Calculated properties

zinc-blende GaAs (F-43m)
functional: DFT-PBEsol
calculated density: 5.290 g/cm³
average distance from each atom to its closest neighbor: 2.452 angstrom
lattice parameter a: 5.663 angstrom
As-site bond length averaged over the 4 nearest neighbours: 2.452 angstrom
measured: density = 5.32 g/cm³ (semi-insulating), a = 5.65 Å (unstrained)

orthorhombic RbNb2O5 (#65), -1.5% equibiaxial strain in (001)
functional: DFT-PBEsol
mean density of states in a window of roughly ±0.2 eV centred on EF: 0.191 states/eV per atom
strain energy Es: 8.795 meV atom⁻¹
average in-plane normal stress (+ tensile, − compressive): -7.386 GPa